Calculated properties

LaBS3 in Pna21 / an optimally tuned hybrid (PBE-based) / tuned percentage of short-range HF exchange: 30.4 % / position variance ⟨r²⟩ − ⟨r⟩² of the tuning Wannier function: 2.47 Å²
Mo2OsB2 in P4/mbm / r2SCAN meta-GGA / theoretical bandgap energy: 0.00 eV